First-principles data

Within r²SCAN, Cu2MgGeSe4 (I-42m) is found to have a static permittivity of 11.6. Within an optimally tuned hybrid with spin-orbit coupling, ordered InAs0.25P0.75 (Amm2, orthorhombic) is found to have a calculated band gap of 0.97 eV. Ba5Si8O21 (Cc) was studied in r²SCAN, where its net moment equals 0.00 μB/atom. Within r2SCAN+rVV10, the GaSm2LiO(001) surface (P4/mmm, tetragonal) is found to have a surface energy of 1.36 J/m2.